First-principles data

parallel bilayer of Bi2Te3 in AbCaB BcAbC stacking, sites lettered from the bottom, anions in capitals by r2SCAN+rVV10 (remark: not checked against measurements) -> energy relative to AbCaB CaBcA stacking 135.25 meV per unit cell, vertical separation between the closest atomic planes of neighboring layers 3.997 Å